Relaxed structures from a DFT study of these cases:
- atomic Cl on the Al/Co-terminated CoAl(110) surface; 1.5 Cl atoms/nm²
- subsurface interstitial Cl under the Al/Co-terminated CoAl(110) surface; 1.5 Cl atoms/nm²
- inward diffusion of Cl at the Al/Co-terminated CoAl(110) surface; 1.5 Cl atoms/nm²
- the transition state for diffusion of Cl into the Al/Co-terminated CoAl(110) surface; 1.5 Cl atoms/nm²

They can include metastable forms, forms that only their symmetry keeps from distorting, and reference structures, such as a clean host or a free molecule. Many lattices were held, and may come from another functional. Learned potentials proposed many of the starting structures, and made any amorphous part.

A slab (36 Al, 1 Cl and 36 Co atoms), relaxed in rev-vdW-DF2 with the first 24 atoms held:
73
Lattice="8.509 0 0 -2.8363 8.0223 0 0 0 23.5" pbc="T T F"
Al 0 0 5.5
Co 6.145 0.669 5.5
Al 3.782 1.337 5.5
Co 1.418 2.006 5.5
Al -0.945 2.674 5.5
Co 5.2 3.343 5.5
Al 2.836 4.011 5.5
Co 0.473 4.68 5.5
Al -1.891 5.348 5.5
Co 4.255 6.017 5.5
Al 1.891 6.685 5.5
Co -0.473 7.354 5.5
Co 4.255 0 7.506
Al 1.891 0.669 7.506
Co -0.473 1.337 7.506
Al 5.673 2.006 7.506
Co 3.309 2.674 7.506
Al 0.945 3.343 7.506
Co -1.418 4.011 7.506
Al 4.727 4.68 7.506
Co 2.364 5.348 7.506
Al 0 6.017 7.506
Co -2.364 6.685 7.506
Al 3.782 7.354 7.506
Al 0 0.001 9.508
Co 6.145 0.668 9.514
Al 3.783 1.337 9.503
Co 1.42 2.006 9.511
Al -0.944 2.673 9.508
Co 5.202 3.343 9.512
Al 2.838 4.012 9.503
Co 0.473 4.679 9.511
Al -1.89 5.348 9.506
Co 4.255 6.017 9.513
Al 1.892 6.685 9.504
Co -0.473 7.354 9.511
Co 4.255 0.001 11.505
Al 1.89 0.67 11.522
Co -0.47 1.337 11.519
Al 5.68 2.009 11.524
Co 3.314 2.675 11.503
Al 0.945 3.339 11.522
Co -1.415 4.011 11.51
Al 4.733 4.68 11.522
Co 2.365 5.347 11.507
Al 0.002 6.017 11.521
Co -2.36 6.687 11.511
Al 3.79 7.354 11.526
Co 6.159 0.674 13.504
Al 3.787 1.338 13.512
Co 1.416 2 13.508
Co 5.206 3.351 13.513
Al 2.827 4.002 13.512
Co 0.467 4.675 13.503
Al -1.886 5.348 13.527
Co 4.268 6.009 13.513
Al 1.903 6.692 13.512
Co -0.476 7.357 13.505
Al -0.941 2.681 13.552
Al -2.83 8.016 13.553
Co 4.286 0.029 15.434
Co 3.317 2.654 15.426
Co 2.385 5.355 15.417
Co -0.462 1.34 15.466
Co -1.374 4.09 15.501
Co -2.282 6.646 15.5
Al 1.912 0.666 15.646
Al 5.688 2.023 15.618
Al 0.971 3.352 15.642
Al 4.645 4.64 15.616
Al 0.108 6.06 15.578
Al 3.798 7.35 15.619
Cl 6.214 5.201 17.341

A slab (36 Al, 1 Cl and 36 Co atoms), relaxed in rev-vdW-DF2 with the first 24 atoms held:
73
Lattice="8.509 0 0 -2.8363 8.0223 0 0 0 23.5" pbc="T T F"
Al 0 0 5.5
Co 6.145 0.669 5.5
Al 3.782 1.337 5.5
Co 1.418 2.006 5.5
Al -0.945 2.674 5.5
Co 5.2 3.343 5.5
Al 2.836 4.011 5.5
Co 0.473 4.68 5.5
Al -1.891 5.348 5.5
Co 4.255 6.017 5.5
Al 1.891 6.685 5.5
Co -0.473 7.354 5.5
Co 4.255 0 7.506
Al 1.891 0.669 7.506
Co -0.473 1.337 7.506
Al 5.673 2.006 7.506
Co 3.309 2.674 7.506
Al 0.945 3.343 7.506
Co -1.418 4.011 7.506
Al 4.727 4.68 7.506
Co 2.364 5.348 7.506
Al 0 6.017 7.506
Co -2.364 6.685 7.506
Al 3.782 7.354 7.506
Al 0.001 0 9.505
Co 6.146 0.668 9.51
Al 3.782 1.337 9.505
Co 1.419 2.007 9.511
Al -0.944 2.674 9.504
Co 5.2 3.344 9.51
Al 2.836 4.012 9.506
Co 0.473 4.68 9.514
Al -1.89 5.349 9.505
Co 4.254 6.017 9.513
Al 1.891 6.684 9.506
Co -0.473 7.352 9.514
Al 1.893 0.671 11.523
Co -0.47 1.338 11.504
Al 5.674 2.005 11.518
Co 3.309 2.677 11.505
Al 0.948 3.346 11.53
Co -1.416 4.012 11.504
Al 4.726 4.681 11.523
Co 2.363 5.348 11.515
Al 0.004 6.015 11.531
Co 6.144 6.685 11.51
Al 3.783 7.353 11.525
Co 1.421 8.019 11.507
Al 0.006 0.002 13.523
Co 6.15 0.671 13.503
Al 3.787 1.338 13.512
Co 1.425 2.007 13.509
Al -0.943 2.671 13.512
Co 5.2 3.339 13.494
Al 2.84 4.01 13.537
Co 0.482 4.681 13.54
Al -1.892 5.35 13.515
Co 4.242 6.014 13.519
Al 1.894 6.689 13.539
Co -0.467 7.358 13.505
Co 4.262 0.032 15.431
Co -0.454 1.35 15.439
Co 3.339 2.651 15.426
Co -1.407 4.01 15.411
Co -2.343 6.69 15.438
Co 2.453 5.375 15.481
Al 5.699 2.014 15.646
Al 0.948 3.33 15.645
Al 4.774 4.675 15.624
Al -0.006 6.03 15.628
Al 3.819 7.384 15.634
Al 1.896 0.67 15.654
Cl 1.447 4.934 17.494

A slab (36 Al, 1 Cl and 36 Co atoms), relaxed in rev-vdW-DF2 with the first 24 atoms held:
73
Lattice="8.509 0 0 -2.8363 8.0223 0 0 0 23.5" pbc="T T F"
Al 0 0 5.5
Co 6.145 0.669 5.5
Al 3.782 1.337 5.5
Co 1.418 2.006 5.5
Al -0.945 2.674 5.5
Co 5.2 3.343 5.5
Al 2.836 4.011 5.5
Co 0.473 4.68 5.5
Al -1.891 5.348 5.5
Co 4.255 6.017 5.5
Al 1.891 6.685 5.5
Co -0.473 7.354 5.5
Co 4.255 0 7.506
Al 1.891 0.669 7.506
Co -0.473 1.337 7.506
Al 5.673 2.006 7.506
Co 3.309 2.674 7.506
Al 0.945 3.343 7.506
Co -1.418 4.011 7.506
Al 4.727 4.68 7.506
Co 2.364 5.348 7.506
Al 0 6.017 7.506
Co -2.364 6.685 7.506
Al 3.782 7.354 7.506
Al 8.508 -0.001 9.505
Co 6.144 0.668 9.514
Al 3.782 1.336 9.506
Co 1.418 2.005 9.51
Al 7.562 2.674 9.503
Co 5.199 3.342 9.512
Al 2.836 4.011 9.505
Co 0.472 4.681 9.51
Al 6.617 5.348 9.504
Co 4.254 6.018 9.514
Al 1.89 6.686 9.506
Co -0.473 7.354 9.513
Co 4.254 0 11.515
Al 1.892 0.668 11.524
Co 8.033 1.336 11.504
Al 5.669 2.002 11.53
Co 3.308 2.671 11.505
Al 0.943 3.343 11.518
Co 7.087 4.011 11.504
Al 4.724 4.679 11.523
Co 2.36 5.351 11.507
Al -0.002 6.017 11.525
Co -2.363 6.686 11.511
Al 3.777 7.356 11.531
Co 6.136 0.665 13.542
Al 3.777 1.339 13.538
Co 1.417 2.009 13.495
Al 7.56 2.677 13.512
Co 5.192 3.342 13.506
Al 2.83 4.01 13.512
Co 0.467 4.676 13.502
Al 6.611 5.346 13.523
Co 4.247 6.014 13.508
Al 1.887 6.682 13.538
Co -0.461 7.357 13.52
Al -2.836 8.02 13.516
Co 8.024 1.34 15.411
Co 3.28 2.698 15.429
Co 7.07 3.996 15.44
Co 2.352 5.314 15.428
Co 6.123 6.68 15.438
Co 1.329 7.989 15.48
Al 1.845 0.674 15.627
Al 5.663 2.017 15.637
Al 0.918 3.333 15.647
Al -0.042 5.984 15.632
Al 3.789 7.341 15.637
Al 4.72 4.678 15.655
Cl 5.21 0.326 17.491

A slab (36 Al, 1 Cl and 36 Co atoms), relaxed in rev-vdW-DF2 with the first 24 atoms held:
73
Lattice="8.509 0 0 -2.8363 8.0223 0 0 0 23.5" pbc="T T F"
Al 0 0 5.5
Co 6.145 0.669 5.5
Al 3.782 1.337 5.5
Co 1.418 2.006 5.5
Al -0.945 2.674 5.5
Co 5.2 3.343 5.5
Al 2.836 4.011 5.5
Co 0.473 4.68 5.5
Al -1.891 5.348 5.5
Co 4.255 6.017 5.5
Al 1.891 6.685 5.5
Co -0.473 7.354 5.5
Co 4.255 0 7.506
Al 1.891 0.669 7.506
Co -0.473 1.337 7.506
Al 5.673 2.006 7.506
Co 3.309 2.674 7.506
Al 0.945 3.343 7.506
Co -1.418 4.011 7.506
Al 4.727 4.68 7.506
Co 2.364 5.348 7.506
Al 0 6.017 7.506
Co -2.364 6.685 7.506
Al 3.782 7.354 7.506
Al 0.004 0 9.517
Co 6.154 0.665 9.5
Al 3.78 1.336 9.506
Co 1.41 2 9.517
Al -0.944 2.673 9.511
Co 5.205 3.349 9.497
Al 2.834 4.006 9.5
Co 0.469 4.678 9.515
Al -1.891 5.35 9.511
Co 4.254 6.018 9.51
Al 1.886 6.688 9.502
Co -0.481 7.353 9.516
Co 8.03 1.329 11.537
Al 5.668 2.005 11.477
Co 3.299 2.696 11.473
Al 0.936 3.336 11.531
Co 7.084 4.008 11.526
Al 4.725 4.68 11.515
Co 2.361 5.346 11.487
Al -0.008 6.015 11.531
Co 6.141 6.687 11.529
Al 3.781 7.35 11.524
Co 1.426 7.999 11.478
Al 1.917 0.678 11.568
Co 6.143 0.665 13.514
Co 1.377 2.022 13.548
Co 5.186 3.349 13.501
Al 2.8 4.042 13.488
Co 0.452 4.667 13.525
Co 4.276 6.013 13.522
Al 1.878 6.629 13.492
Co -0.492 7.317 13.546
Al 0.01 0.001 13.572
Al 7.559 2.679 13.57
Al -1.882 5.341 13.559
Cl 4.144 1.479 13.95
Co 3.32 2.745 15.436
Co 1.452 7.991 15.42
Co -1.412 4.009 15.503
Co 2.363 5.32 15.454
Co -2.357 6.672 15.55
Al 1.917 0.681 15.591
Co 8.019 1.338 15.565
Al 3.736 7.306 15.585
Al 0.951 3.338 15.696
Al 4.742 4.691 15.722
Al 0.017 6.015 15.697
Al 5.748 2.042 16.038
Al 5.664 7.994 17.389

A slab (36 Al, 1 Cl and 36 Co atoms), relaxed in rev-vdW-DF2 with the first 24 atoms held:
73
Lattice="8.509 0 0 -2.8363 8.0223 0 0 0 23.5" pbc="T T F"
Al 0 0 5.5
Co 6.145 0.669 5.5
Al 3.782 1.337 5.5
Co 1.418 2.006 5.5
Al -0.945 2.674 5.5
Co 5.2 3.343 5.5
Al 2.836 4.011 5.5
Co 0.473 4.68 5.5
Al -1.891 5.348 5.5
Co 4.255 6.017 5.5
Al 1.891 6.685 5.5
Co -0.473 7.354 5.5
Co 4.255 0 7.506
Al 1.891 0.669 7.506
Co -0.473 1.337 7.506
Al 5.673 2.006 7.506
Co 3.309 2.674 7.506
Al 0.945 3.343 7.506
Co -1.418 4.011 7.506
Al 4.727 4.68 7.506
Co 2.364 5.348 7.506
Al 0 6.017 7.506
Co -2.364 6.685 7.506
Al 3.782 7.354 7.506
Co 6.159 0.676 9.498
Al 3.785 1.336 9.502
Co 1.42 2.004 9.519
Al -0.938 2.68 9.508
Co 5.199 3.345 9.511
Al 2.828 4.01 9.507
Co 0.471 4.684 9.529
Al -1.889 5.348 9.505
Co 4.241 6.01 9.497
Al 1.887 6.686 9.506
Co -0.469 7.351 9.527
Al -2.836 8.02 9.497
Co 4.276 0.016 11.497
Al 1.901 0.644 11.539
Co -0.461 1.328 11.511
Al 5.694 2.021 11.51
Co 3.307 2.668 11.508
Co -1.405 4.025 11.519
Al 4.723 4.683 11.515
Co 2.349 5.345 11.518
Co 6.122 6.68 11.482
Al 3.765 7.345 11.502
Al 0.953 3.326 11.553
Al -0.008 6.051 11.593
Co 6.098 0.662 13.512
Al 3.878 1.427 13.484
Al -0.936 2.666 13.52
Co 5.228 3.389 13.513
Al 2.847 4.02 13.526
Co 0.499 4.627 13.544
Al -1.855 5.379 13.522
Co 4.263 6.009 13.506
Al 1.877 6.67 13.53
Al 5.541 8.006 13.47
Co 1.461 1.957 13.602
Cl -0.671 7.916 14.585
Co 8.019 1.328 15.438
Co -1.371 4.042 15.436
Co 4.216 0.037 15.539
Co 3.381 2.734 15.48
Co 2.36 5.36 15.451
Co -2.361 6.726 15.47
Al 5.738 2.041 15.596
Al 0.975 3.315 15.721
Al 4.766 4.733 15.652
Al 3.758 7.37 15.657
Al 0.073 5.857 15.966
Co 1.718 1.056 16.193
Al 3.665 1.371 17.409

A slab (36 Al, 1 Cl and 36 Co atoms), relaxed in rev-vdW-DF2 with the first 24 atoms held:
73
Lattice="8.509 0 0 -2.8363 8.0223 0 0 0 23.5" pbc="T T F"
Al 0 0 5.5
Co 6.145 0.669 5.5
Al 3.782 1.337 5.5
Co 1.418 2.006 5.5
Al -0.945 2.674 5.5
Co 5.2 3.343 5.5
Al 2.836 4.011 5.5
Co 0.473 4.68 5.5
Al -1.891 5.348 5.5
Co 4.255 6.017 5.5
Al 1.891 6.685 5.5
Co -0.473 7.354 5.5
Co 4.255 0 7.506
Al 1.891 0.669 7.506
Co -0.473 1.337 7.506
Al 5.673 2.006 7.506
Co 3.309 2.674 7.506
Al 0.945 3.343 7.506
Co -1.418 4.011 7.506
Al 4.727 4.68 7.506
Co 2.364 5.348 7.506
Al 0 6.017 7.506
Co -2.364 6.685 7.506
Al 3.782 7.354 7.506
Al 3.749 1.407 9.44
Al 1.91 6.609 9.438
Co 6.167 0.673 9.48
Co 1.398 2.016 9.534
Al 7.553 2.672 9.52
Co 5.198 3.365 9.527
Co 0.466 4.658 9.532
Al -1.887 5.356 9.528
Co 4.267 6.001 9.53
Co -0.474 7.356 9.525
Al -2.835 8.017 9.525
Al 2.828 4.008 9.551
Co 4.406 0.051 11.133
Co 8.006 1.339 11.549
Co 7.086 4.007 11.548
Al 1.842 0.686 11.556
Al 5.669 2.053 11.556
Co 3.297 2.658 11.578
Al 0.94 3.338 11.597
Al 4.71 4.674 11.572
Co 2.35 5.353 11.578
Al -0.013 5.98 11.551
Co -2.344 6.685 11.575
Al 3.817 7.319 11.559
Cl 1.068 7.899 13.044
Al 8.393 0.005 13.604
Co 6.058 0.65 13.61
Co 1.333 1.987 13.621
Al 7.498 2.64 13.603
Co 5.189 3.371 13.582
Co 0.414 4.638 13.617
Al 6.585 5.307 13.607
Co 4.273 5.983 13.586
Al 2.788 3.991 13.673
Co -0.726 7.295 13.862
Al 3.667 1.722 14.042
Al 2.053 6.316 14.031
Co 7.973 1.308 15.543
Co 7.046 3.981 15.527
Co 6.077 6.693 15.576
Al 0.815 3.291 15.838
Al 4.754 4.687 15.808
Co 1.356 8.009 15.76
Al 1.807 0.707 15.92
Al 5.638 2.006 15.868
Co 3.192 2.813 15.878
Co 2.36 5.171 15.871
Al -0.055 5.948 15.9
Al 3.736 7.338 15.867

A slab (36 Al, 1 Cl and 36 Co atoms), relaxed in rev-vdW-DF2 with the first 24 atoms held:
73
Lattice="8.509 0 0 -2.8363 8.0223 0 0 0 23.5" pbc="T T F"
Al 0 0 5.5
Co 6.145 0.669 5.5
Al 3.782 1.337 5.5
Co 1.418 2.006 5.5
Al -0.945 2.674 5.5
Co 5.2 3.343 5.5
Al 2.836 4.011 5.5
Co 0.473 4.68 5.5
Al -1.891 5.348 5.5
Co 4.255 6.017 5.5
Al 1.891 6.685 5.5
Co -0.473 7.354 5.5
Co 4.255 0 7.506
Al 1.891 0.669 7.506
Co -0.473 1.337 7.506
Al 5.673 2.006 7.506
Co 3.309 2.674 7.506
Al 0.945 3.343 7.506
Co -1.418 4.011 7.506
Al 4.727 4.68 7.506
Co 2.364 5.348 7.506
Al 0 6.017 7.506
Co -2.364 6.685 7.506
Al 3.782 7.354 7.506
Al 0.001 0.003 9.52
Co 6.146 0.671 9.517
Al 3.778 1.338 9.517
Co 1.418 2.003 9.521
Al 7.559 2.668 9.509
Co 5.18 3.332 9.498
Al 2.841 4.009 9.509
Co 0.477 4.669 9.517
Al 6.609 5.344 9.503
Co 4.272 6.025 9.499
Al 1.902 6.689 9.502
Co -0.478 7.369 9.496
Al -0.005 6.034 11.423
Al 1.888 0.669 11.546
Co -0.469 1.346 11.54
Al 5.662 2.002 11.532
Co 3.303 2.672 11.547
Co 7.057 3.987 11.48
Al 4.716 4.67 11.522
Co 2.403 5.356 11.479
Co -2.358 6.674 11.541
Al 3.799 7.365 11.527
Co 1.415 8.016 11.531
Al 0.95 3.341 11.551
Co 6.172 0.709 13.537
Co 4.201 6.019 13.549
Al 2.001 6.794 13.54
Co -0.488 7.368 13.539
Al 3.788 1.329 13.603
Co 1.435 1.955 13.577
Al -0.93 2.667 13.574
Co 5.204 3.311 13.55
Al 2.847 3.991 13.576
Al 6.433 5.323 13.554
Al 5.662 8.01 13.597
Cl 0.241 5.243 13.809
Co 0.843 3.744 15.168
Co 6.157 6.604 15.523
Co 1.438 7.946 15.526
Co -0.409 1.411 15.551
Co 3.171 2.658 15.564
Co 7 3.949 15.581
Co 2.441 5.421 15.558
Al 1.915 0.537 15.661
Al 5.613 1.975 15.705
Al 4.682 4.636 15.703
Al 3.857 7.423 15.71
Al -0.011 5.991 16.228
Al 1.127 2.58 17.067

A slab (36 Al, 1 Cl and 36 Co atoms), relaxed in rev-vdW-DF2 with the first 24 atoms held:
73
Lattice="8.509 0 0 -2.8363 8.0223 0 0 0 23.5" pbc="T T F"
Al 0 0 5.5
Co 6.145 0.669 5.5
Al 3.782 1.337 5.5
Co 1.418 2.006 5.5
Al -0.945 2.674 5.5
Co 5.2 3.343 5.5
Al 2.836 4.011 5.5
Co 0.473 4.68 5.5
Al -1.891 5.348 5.5
Co 4.255 6.017 5.5
Al 1.891 6.685 5.5
Co -0.473 7.354 5.5
Co 4.255 0 7.506
Al 1.891 0.669 7.506
Co -0.473 1.337 7.506
Al 5.673 2.006 7.506
Co 3.309 2.674 7.506
Al 0.945 3.343 7.506
Co -1.418 4.011 7.506
Al 4.727 4.68 7.506
Co 2.364 5.348 7.506
Al 0 6.017 7.506
Co -2.364 6.685 7.506
Al 3.782 7.354 7.506
Co 6.145 0.668 9.518
Al 3.78 1.334 9.518
Co 1.423 1.991 9.497
Al 7.553 2.672 9.504
Co 5.181 3.334 9.497
Al 2.845 4.014 9.501
Co 0.469 4.691 9.517
Al 6.613 5.35 9.509
Co 4.272 6.026 9.499
Al 1.894 6.692 9.508
Co -0.474 7.356 9.52
Al -2.833 8.021 9.518
Al 0.956 3.331 11.427
Al 1.892 0.669 11.547
Co -0.472 1.346 11.531
Al 5.652 1.998 11.526
Co 3.304 2.683 11.54
Co 7.052 4.006 11.483
Al 4.736 4.69 11.522
Co 2.397 5.372 11.477
Co -2.358 6.686 11.546
Al 3.79 7.356 11.531
Co 1.411 8.016 11.541
Al -0.003 6.02 11.551
Co 6.097 0.614 13.54
Co 1.423 1.993 13.54
Al 7.415 2.539 13.546
Co 5.234 3.348 13.547
Al 2.981 4.038 13.542
Co 4.245 6.041 13.548
Al 8.491 0.01 13.593
Al 3.782 1.348 13.604
Al 6.601 5.38 13.592
Al 1.87 6.675 13.56
Co -0.495 7.404 13.58
Cl 0.597 4.084 13.82
Co 0.184 5.645 15.18
Co 7.999 1.398 15.534
Co 3.279 2.765 15.514
Co 7.03 3.942 15.559
Co 2.47 5.388 15.566
Co -2.286 6.723 15.56
Co 1.324 7.914 15.554
Al 1.855 0.8 15.66
Al 5.584 1.942 15.711
Al 4.788 4.709 15.707
Al 3.814 7.384 15.7
Al 0.958 3.362 16.24
Al -0.367 6.727 17.066

A slab (36 Al, 1 Cl and 36 Co atoms), relaxed in rev-vdW-DF2 with the first 24 atoms held:
73
Lattice="8.509 0 0 -2.8363 8.0223 0 0 0 23.5" pbc="T T F"
Al 0 0 5.5
Co 6.145 0.669 5.5
Al 3.782 1.337 5.5
Co 1.418 2.006 5.5
Al -0.945 2.674 5.5
Co 5.2 3.343 5.5
Al 2.836 4.011 5.5
Co 0.473 4.68 5.5
Al -1.891 5.348 5.5
Co 4.255 6.017 5.5
Al 1.891 6.685 5.5
Co -0.473 7.354 5.5
Co 4.255 0 7.506
Al 1.891 0.669 7.506
Co -0.473 1.337 7.506
Al 5.673 2.006 7.506
Co 3.309 2.674 7.506
Al 0.945 3.343 7.506
Co -1.418 4.011 7.506
Al 4.727 4.68 7.506
Co 2.364 5.348 7.506
Al 0 6.017 7.506
Co -2.364 6.685 7.506
Al 3.782 7.354 7.506
Co 6.145 0.664 9.547
Al 3.803 1.345 9.537
Co 1.439 1.942 9.452
Al 7.556 2.662 9.511
Co 5.192 3.342 9.535
Al 2.847 4.01 9.512
Co 0.468 4.678 9.502
Al 6.603 5.355 9.51
Co 4.26 6.021 9.53
Al 1.897 6.691 9.513
Co -0.496 7.416 9.451
Al 5.651 8.014 9.54
Al 1.06 3.081 11.346
Al -0.083 6.29 11.346
Co 7.034 3.997 11.495
Co 2.365 5.348 11.522
Co 4.267 0.016 11.586
Al 1.886 0.667 11.644
Co 8.021 1.322 11.582
Al 5.681 2.005 11.583
Co 3.336 2.671 11.587
Al 4.712 4.687 11.589
Co 6.116 6.683 11.59
Al 3.767 7.34 11.59
Cl 0.318 4.625 12.643
Al -0.002 0.004 13.622
Co 6.141 0.665 13.597
Al 3.786 1.338 13.632
Co 5.236 3.337 13.592
Co 4.219 6.024 13.625
Co 1.428 2.016 13.68
Al 7.53 2.61 13.694
Al 2.916 3.997 13.675
Al 6.535 5.373 13.709
Al 1.922 6.734 13.678
Co -0.477 7.348 13.684
Co 0.666 4.747 14.615
Co 4.225 0.01 15.589
Co -0.464 1.318 15.588
Co 3.312 2.657 15.589
Co 7.09 3.983 15.647
Co 6.098 6.726 15.595
Co 2.496 5.38 15.716
Al 1.884 0.671 15.81
Al 5.67 1.993 15.768
Al 4.78 4.651 15.777
Al 3.772 7.41 15.779
Al 0.992 3.124 16.222
Al -0.141 6.207 16.203

A slab (36 Al, 1 Cl and 36 Co atoms), relaxed in rev-vdW-DF2 with the first 24 atoms held:
73
Lattice="8.509 0 0 -2.8363 8.0223 0 0 0 23.5" pbc="T T F"
Al 0 0 5.5
Co 6.145 0.669 5.5
Al 3.782 1.337 5.5
Co 1.418 2.006 5.5
Al -0.945 2.674 5.5
Co 5.2 3.343 5.5
Al 2.836 4.011 5.5
Co 0.473 4.68 5.5
Al -1.891 5.348 5.5
Co 4.255 6.017 5.5
Al 1.891 6.685 5.5
Co -0.473 7.354 5.5
Co 4.255 0 7.506
Al 1.891 0.669 7.506
Co -0.473 1.337 7.506
Al 5.673 2.006 7.506
Co 3.309 2.674 7.506
Al 0.945 3.343 7.506
Co -1.418 4.011 7.506
Al 4.727 4.68 7.506
Co 2.364 5.348 7.506
Al 0 6.017 7.506
Co -2.364 6.685 7.506
Al 3.782 7.354 7.506
Co 6.149 0.657 9.516
Al 3.773 1.333 9.502
Co 1.436 2.014 9.499
Al -0.935 2.677 9.503
Co 5.195 3.357 9.497
Al 2.838 4.014 9.519
Co 0.473 4.681 9.517
Al 6.615 5.349 9.517
Co 4.254 6.015 9.522
Al 1.887 6.679 9.509
Co -0.492 7.344 9.499
Al -2.832 8.02 9.509
Al 5.665 2.018 11.428
Al 1.88 0.658 11.523
Co -0.433 1.343 11.479
Co 3.315 2.664 11.541
Al 0.965 3.352 11.526
Co 7.088 4.003 11.53
Al 4.725 4.68 11.548
Co 2.369 5.356 11.541
Al -0.01 6.013 11.531
Co 6.138 6.683 11.546
Co 1.384 7.997 11.477
Al 3.783 7.355 11.555
Al 3.616 1.309 13.547
Co 1.373 2.003 13.548
Al -0.818 2.791 13.538
Co 5.189 3.357 13.539
Co 0.509 4.725 13.536
Co -0.469 7.325 13.549
Al 2.83 3.999 13.605
Al -1.88 5.338 13.596
Co 4.272 5.966 13.582
Al 1.907 6.686 13.568
Al 5.68 7.997 13.586
Cl 5.957 1.255 13.822
Co 3.626 7.74 15.178
Co 3.329 2.583 15.522
Co -1.386 3.94 15.526
Co -0.408 1.405 15.562
Co 2.452 5.445 15.559
Co 6.045 6.651 15.561
Co 1.318 7.972 15.572
Al 1.835 0.628 15.704
Al 1.03 3.408 15.707
Al 4.76 4.542 15.662
Al -0.045 5.985 15.697
Al 5.662 1.984 16.241
Al 4.108 6.626 17.067
